Crystal  Symmetry  Method  Remark  Formation enthalpy [eV/atom]
monoclinic In4Al5GaAs8Bi2  C2, no. 5  PET-OMat-S (machine-learned potential)  -  -0.23
YNiGa2  Cmcm  r2SCAN+rVV10  -  -0.72
cubic Ca2AgIn  Fm-3m, no. 225  HSE06 hybrid DFT  doubtful: it includes the strain energy of another functional's geometry  -0.35
cubic Sn4TeSe3  Pm-3m, no. 221  r2SCAN meta-GGA  -  -0.34